Calculated properties

compound, symmetry, system, method, result
Hf2 Pt1 Se8 Sn1, P2/m, -1.2% uniaxial deformation along [100], SCAN+rVV10, "near-Fermi-level density of states (DOS, window half-width ≈ 0.4 eV) 0.220 states/eV per atom"
Bi1 In1 O4, Cmmm, "(001) biaxial strain, ε∥ = +1.5%, ε⊥ = 0", r2SCAN, elastic strain energy 5.843 meV per atom; half-trace of the in-plane stress tensor (compression negative) 4.488 GPa